Calculated properties

Q: What does DFT-r2SCAN give for Ni<sub>5</sub>Co<sub>6</sub>Ir [Immm, No. 71]?
A: The formation energy is -0.01 eV per atom.

Q: What does DFT-r2SCAN give for the (100) AlNiScN surface [P4/nmm, No. 129] (d<sub>slab</sub> = 8.3 Å)?
A: The work function is 3.62 eV.

Task: estimate the DFT-r2SCAN result for Fe<sub>Rh</sub> (next to 5 Pt and 7 Rh) in Pt<sub>5</sub>Rh<sub>7</sub> [C2/m, No. 12] (on 1 of 21 sublattice sites).
Answer: density of states within about 0.4 eV of the Fermi level 1.353 states/eV per atom, spin polarisation near the Fermi level 4.97 %, net spin moment of the cell 7.397 μB and largest spin moment on one atom 3.433 μB

Task: estimate the DFT-r2SCAN result for neutral Pt<sub>Ge</sub> in PtGeTe [Pca2<sub>1</sub>, No. 29] (relative to the pure elements, supercell of 24 atoms).
Answer: formation energy 2.11 eV

Task: estimate the DFT-r2SCAN result for the (11-20) AlCrF<sub>6</sub> surface [R-3, No. 148] (d<sub>slab</sub> = 9.9 Å).
Answer: surface energy 1.08 J/m²

Q: What does SCAN+rVV10 give for neutral v<sub>Sc</sub> (site 2 of 2) in AlIn<sub>3</sub>Sc<sub>2</sub>N<sub>6</sub> [Pmm2, No. 25] (relative to the pure elements, supercell of 48 atoms) (remark: doubtful: it includes the strain energy of another functional's geometry)?
A: The formation energy is 9.62 eV.

Task: estimate the rVV10 result for neutral Se<sub>Mo</sub> (site 1 of 3) in Mo<sub>3</sub>NbS<sub>4</sub>Se<sub>4</sub> [Pmm2, No. 25] (relative to the pure elements, supercell of 24 atoms).
Answer: formation energy 5.04 eV

Task: estimate the PET-OMat-S (machine-learned potential) result for MnRu5Al10 [I4mm].
Answer: transverse speed of sound in a polycrystal 3.833 km/s and elastic Debye temperature 528.0 K

Task: estimate the HSEsol result for the (100) surface of AuCu2Zn [I-4m2] (5.6 Å film).
Answer: work function 4.53 eV

Task: estimate the r2SCAN+SOC result for the (10-10) PtHf<sub>6</sub>Se<sub>2</sub> surface [P-62m, No. 189] (d<sub>slab</sub> = 6.4 Å).
Answer: work function 3.81 eV

Q: What does rev-vdW-DF2 give for the (100) Pd<sub>3</sub>Ta surface [Pmmn, No. 59] (d<sub>slab</sub> = 9.1 Å) (remark: doubtful: it includes the strain energy of another functional's geometry)?
A: The surface energy is 2.15 J/m².

Q: What does SCAN+rVV10 give for the (101) surface of α-cristobalite GeO2 [P41212] (4.1 Å film)?
A: The ionization potential is 8.70 eV.

Task: estimate the WC result for the (100) Cd<sub>3</sub>Mg<sub>2</sub>S<sub>5</sub> surface [I-4m2, No. 119] (d<sub>slab</sub> = 6.1 Å).
Answer: ionization potential 5.73 eV

Q: What does DFT-r2SCAN give for neutral v<sub>Ge</sub> (site 4 of 10) in Ge<sub>10</sub>Si<sub>5</sub>C [P1, No. 1] (calculated in a cell of 32 atoms)?
A: The mean outward shift of the defect site's first shell of neighbours is 0.103 Å and the largest shift of a host atom is 0.537 Å.

Task: estimate the PET-MAD-S 1.6+D3(BJ) (machine-learned potential) result for InCdAsS [R3m, No. 160].
Answer: formation energy -0.59 eV per atom

Q: What does DFT-PBEsol give for Ga<sub>3</sub>Co<sub>4</sub>Ge [P4/mmm, No. 123]?
A: The bulk modulus is 194 GPa.

Task: estimate the DFT-HSE06 result for the (110) surface of TaV2Ru [F-43m] (6.5 Å film) (remark: doubtful: it includes the strain energy of another functional's geometry).
Answer: surface energy 3.03 J/m²

Task: estimate the DFT-HSE06 result for neutral Sc<sub>Mg</sub> in Sc<sub>6</sub>Mg<sub>3</sub>O [R-3m, No. 166] (relative to the pure elements, supercell of 40 atoms) (remark: doubtful: it includes the strain energy of another functional's geometry).
Answer: formation energy -0.15 eV

Q: What does DFT-HSE06 give for In<sub>2</sub>Pd<sub>8</sub>La [P-1, No. 2]?
A: The calculated band gap is 0.00 eV.

Task: estimate the MACE-MPA-0 (machine-learned potential) result for Ti12CO3N2 [Cmm2] (remark: doubtful: the cell is unstable against strain in DFT).
Answer: bulk modulus 191 GPa

Q: What does DFT-PBEsol give for the (001) CoTiP surface [Pnma, No. 62] (d<sub>slab</sub> = 10.2 Å)?
A: The density of states within about 0.2 eV of the Fermi level is 0.794 states/eV per atom.

Task: estimate the DFT-r2SCAN result for Sn<sub>2</sub>Ta<sub>2</sub>S<sub>7</sub>Se [P3m1, No. 156].
Answer: density of states within about 0.4 eV of the Fermi level 0.289 states/eV per atom

Q: What does DFT-HSE06 give for the (100) Cu<sub>2</sub>ZrSi<sub>2</sub> surface [I4/mmm, No. 139] (d<sub>slab</sub> = 5.6 Å) (remark: doubtful)?
A: The density of states within about 0.2 eV of the Fermi level is 0.213 states/eV per atom.

Task: estimate the DFT-PBEsol result for Co<sub>Ni</sub> in NiZr<sub>5</sub>Sb<sub>3</sub> [P6<sub>3</sub>/mcm, No. 193] (on 1 of 4 sublattice sites).
Answer: density of states within about 0.4 eV of the Fermi level 0.681 states/eV per atom

Q: What does DFT-HSE06 give for neutral v<sub>Sb</sub> (site 3 of 3) in PdRh<sub>3</sub>Ba<sub>2</sub>Sb<sub>4</sub> [P-4m2, No. 115] (calculated in a cell of 30 atoms)?
A: The density of states within about 0.4 eV of the Fermi level is 0.407 states/eV per atom.

Task: estimate the PBEsol+D3 result for Al<sub>2</sub>S<sub>3</sub> (aluminium sulphide) [R-3c, No. 167].
Answer: formation energy -1.21 eV per atom
Experiment gives Al2S3 (P61) a formation enthalpy of -172.9 kcal/mol, or -1.5 eV/atom (298 K, combustion microbomb calorimetry).

Q: What does DFT-PBEsol give for neutral v<sub>Si</sub> (next to 3 Mo, 5 Si and 2 Ta) in MoTa<sub>2</sub>Ge<sub>2</sub>Si<sub>4</sub> [C2, No. 5] (calculated in a cell of 27 atoms)?
A: The density of states within about 0.4 eV of the Fermi level is 0.347 states/eV per atom.

Task: estimate the DFT-PBEsol result for the (110) Ni<sub>2</sub>PdFeMn<sub>2</sub> surface [P4mm, No. 99] (d<sub>slab</sub> = 7.7 Å).
Answer: density of states within about 0.2 eV of the Fermi level 0.766 states/eV per atom, spin polarisation near the Fermi level -49.30 % and largest spin moment on one atom 3.968 μB

Q: What does rev-vdW-DF2 give for a Br$_{\mathrm{S}}$ center in Cs$_2$TaSI$_5$ [I4mm, no. 107] (sublattice concentration 1/4) (remark: doubtful: the moment doesn't fit the electron count, so bands are partly filled on this k-mesh)?
A: The net spin moment of the cell is 0.838 μB and the largest spin moment on one atom is 0.536 μB.

Q: What does PET-MAD-S 1.6+D3(BJ) (machine-learned potential) give for Hf2Sn2S5Se3 [Pm]?
A: The formation energy is -1.13 eV per atom.

Q: What does DFT-HSE06 give for a thin (100)-oriented layer of Ga<sub>3</sub>Ta<sub>5</sub> (thickness t ≈ 10 Å)?
A: The calculated band gap is 0.00 eV.

Task: estimate the optB88-vdW result for Bi<sub>3</sub>Hg<sub>4</sub>K [P4/mmm, No. 123].
Answer: density of states within about 0.4 eV of the Fermi level 0.399 states/eV per atom